Q: What does DFT-LDA give for XeF2 [I4/mmm] (at 2 GPa)?
A: The lowest Γ-point phonon frequency excluding acoustic modes (imaginary reported as negative) is 158.1 cm^-1.

Q: What does DFT (PBEsol) give for BaGaN [P4/nmm, no. 129]?
A: The lowest Γ-point phonon frequency excluding acoustic modes (imaginary reported as negative) is 23.82 cm^-1.

Q: What does r2SCAN meta-GGA give for GaAl₂BAs₄ [P3m1, no. 156]?
A: The lowest Γ-point phonon frequency excluding acoustic modes (imaginary reported as negative) is 57.79 cm^-1.

Task: estimate the SevenNet-0 (machine-learned potential) result for Au₂CuSn [R3m, no. 160] (-1.5% biaxial strain in the (10-10) plane, other dimensions held).
Answer: lowest Γ-point phonon frequency excluding acoustic modes (imaginary reported as negative) 66.94 cm^-1